C4H8N10O8 (space group P-1), at 2 GPa
functional: SOGGA
remark: doubtful
directional harmonic mean hole mass ⟨1/m_h*⟩⁻¹: 4.209 mₑ